According to DFT-r2SCAN, ZrPdPtAu in I-4m2, #119 has an interband ε2 (3 eV) of 19 and an interband ε2 (5 eV) of 11. At the DFT-r2SCAN level, CsLiHfS3 in Cmcm, #63 shows an electron density of states mass of 1.7 m_e, an effective density of conduction states at 300 K of 5.4e+19 per cm³, a distance to the next conduction band of 0.94 eV, a hole mass of 0.64 m_e, a hole density of states mass of 1.2 m_e and an effective density of valence states at 300 K of 3.1e+19 per cm³. At the r²SCAN+U level, Cs3Li2PuBr9 in P-3m1 shows a volume of 35.0 Å³/atom. According to DFT-r2SCAN, Hf2NiCu3 in P4mm, #99 has a states at the Fermi level per eV per atom of its element (Hf 5d) of 0.54, a states at the Fermi level per eV per atom of its element (Ni 3d) of 0.22 and a states at the Fermi level per eV per atom of its element (Cu 3d) of 0.059. According to r²SCAN+rVV10, C10H18O4 in P-1, #2 has a hole mass (at 2° from [110]) of 2.5 m_e. At the r²SCAN+rVV10 level, Cs4HgAs2 in R-3m, #166 shows a calculated band gap of 0.90 eV. According to DFT-r2SCAN, Hf4ZnGa10Al in P4mm has a mean Bader charge (Hf) of 1.23 e, a mean Bader charge (Zn) of -0.32 e, a mean Bader charge (Ga) of -0.48 e and a mean Bader charge (Al) of 0.22 e. At the DFT-r2SCAN level, CaPdGa4 in Pmma, #51 shows a states at the Fermi level of 0.34 per eV per atom. According to DFT-r2SCAN, La2PdGa8 in P4/mmm, #123 has a states at the Fermi level per eV per atom of its element (La 5d) of 0.48, a states at the Fermi level per eV per atom of its element (La 4f) of 0.12, a states at the Fermi level per eV per atom of its element (Pd 4d) of 0.20, a states at the Fermi level per eV per atom of its element (Ga 4s) of 0.060 and a states at the Fermi level per eV per atom of its element (Ga 4p) of 0.28. According to r²SCAN+rVV10, SrAlBi in Pnma, #62 (remark: metallic, and in good metals electrons carry most of the heat) has a bulk over shear modulus of 1.99, a longitudinal sound speed of 3.32 km/s, a transverse sound speed of 1.82 km/s, a mean sound speed of 2.03 km/s, a Debye temperature of 191 K and a minimum lattice thermal conductivity of 0.39 W/(m K). At the DFT-r2SCAN level, C8H8OS in P21/c shows a r2SCAN gap without the coupling of 2.17 eV. According to DFT-r2SCAN, Fe2IrPt in Cmmm, #65 has a states at Fermi level with spin-orbit coupling of 0.49 per eV per atom and a cohesive energy with spin-orbit coupling of 5.43 eV/atom.